DFT results

compound	symmetry	functional	result
BaSi2O5	C2/c	DFT (r2SCAN)	hole effective mass mh* at 4° from [001] 6.4 m0; hole effective mass at 4 degrees from the direction perpendicular to the bc plane 14 m0; m*h,b 23 m0
copper platinum fluoride CuPtF6	Cc	DFT (r2SCAN)	hole effective mass mh* at 20° to the [10−1] axis 24 m0; m*h,b 27 m0
Ga2PoS4	I4/m	DFT (r2SCAN)	mh* (ab plane) 1.2 m0; hole effective mass along the c axis 1.0 m0
MgAlF5	P212121	DFT (r2SCAN)	mh* (∥ a) 9.7 m0; m*h,b 23 m0; hole effective mass along the c axis 26 m0
samarium dysprosium oxide Sm3DyO6	R-3	DFT (r2SCAN)	mh* (ab plane) 4.5 m0; hole effective mass along the c axis 17 m0
Li4Ni3Fe(PO4)4	Pm	r2SCAN+U	mh* (∥ a) 31 m0
C2H4NaO6P	P2/c	r2SCAN+rVV10	mh* (3° from a) 6.3 m0; hole effective mass at 3 degrees from the direction perpendicular to the ab plane 17 m0; m*h,b 27 m0
potassium lithium cadmium hydride KLiCdH4	P63	DFT (r2SCAN)	mh* (ab plane) 4.0 m0; hole effective mass along the c axis 1.1 m0
mercury(I) nitrite (HgNO2)	P21/c	r2SCAN+rVV10	m*h,b 0.63 m0; hole effective mass at 19 degrees from the direction perpendicular to the bc plane 1.2 m0; hole effective mass mh* at 19° from [001] 9.1 m0
BiMnS2Br	C2/m	DFT (r2SCAN)	mh* (∥ a) 0.65 m0; m*h,b 0.77 m0; hole effective mass along the c axis 4.0 m0
C20H22N2NiO10S2	P-1	r2SCAN+rVV10	hole effective mass mh* at 2° to the [011] axis 10 m0
lithium samarium yttrium sulfide Li3SmY2S6	C2/m	DFT (r2SCAN)	mh* (⊥ ab plane) 0.45 m0; mh* (∥ a) 2.3 m0; m*h,b 2.3 m0
barium indium fluoride Ba2InF8	P-1	DFT (r2SCAN)	hole effective mass mh* at 18° to the [1−10] axis 3.5 m0; hole effective mass mh* at 8° to the [110] axis 7.5 m0; hole effective mass at 2 degrees from the direction perpendicular to the ab plane 49 m0
Ba3Sb2O6	P-1	DFT (r2SCAN)	mh* (18° from b*) 6.8 m0; hole effective mass mh* at 14° to the [1−11] axis 13 m0; mh* (22° from a) 17 m0
Rb3B6O10Br	R3m	DFT (r2SCAN)	mh* (ab plane) 5.1 m0; hole effective mass along the c axis 18 m0
Ti2Te2O5F5	P21/m	r2SCAN+U+rVV10	hole effective mass mh* at 11° to the [10−1] axis 5.2 m0; hole effective mass mh* at 4° to the [101] axis 6.5 m0
C11H10N2O3	P21/m	r2SCAN+rVV10	m*h,b 25 m0; hole effective mass at 29 degrees from the direction perpendicular to the bc plane 30 m0
LiBaB9O15	R3c	DFT (r2SCAN)	mh* (ab plane) 31 m0; hole effective mass along the c axis 17 m0
cesium iridium hydride Cs3Ir2H9	P63/mmc	DFT (r2SCAN)	mh* (ab plane) 11 m0; hole effective mass along the c axis 5.9 m0
Ca3GaAs3	Cmce	r2SCAN+rVV10	hole effective mass along the c axis 0.41 m0; m*h,b 0.82 m0; mh* (∥ a) 0.93 m0
cesium lithium bismuth iodide CsLi2BiI6	R-3	r2SCAN+rVV10	mh* (ab plane) 1.6 m0; hole effective mass along the c axis 47 m0
K8O3Br2	C2/m	r2SCAN+rVV10	hole effective mass along the c axis 8.9 m0; m*h,b 17 m0
Fr3Mg2H7	I4/mmm	DFT (r2SCAN)	mh* (ab plane) 0.85 m0; hole effective mass along the c axis 6.2 m0
cesium potassium tantalum telluride CsK2TaTe4	I-42m	r2SCAN+rVV10	mh* (ab plane) 0.90 m0; hole effective mass along the c axis 0.78 m0
Li2CoP2O7	C2/c	r2SCAN+U	mh* (6° from a) 10 m0; m*h,b 16 m0; hole effective mass at 6 degrees from the direction perpendicular to the ab plane 34 m0
copper cadmium oxide Cu2CdO4	I41/a	DFT (r2SCAN)	mh* (ab plane) 4.9 m0; hole effective mass along the c axis 2.3 m0
Cs2KMn3F12	C2/c	r2SCAN+U	m*h,b 2.3 m0; mh* (∥ a) 2.5 m0
Rb2Na2CmO4	C2/m	DFT (r2SCAN)	m*h,b 2.3 m0
rubidium sodium neptunium oxide Rb3Na2NpO6	C2/m	DFT (r2SCAN)	hole effective mass mh* at 6° to the [101] axis 3.1 m0; m*h,b 5.1 m0; hole effective mass mh* at 11° to the [10−1] axis 11 m0
C11H18O3S2	C2	r2SCAN+rVV10	hole effective mass at 9 degrees from the direction perpendicular to the bc plane 11 m0; hole effective mass perpendicular to that direction 22 m0
sodium bismuth indium chloride Na2BiInCl6	R3	r2SCAN+rVV10	mh* (ab plane) 5.2 m0; hole effective mass along the c axis 5.2 m0
mercury iron bromide HgFeBr4	P-42c	r2SCAN+U+rVV10	mh* (ab plane) 1.3 m0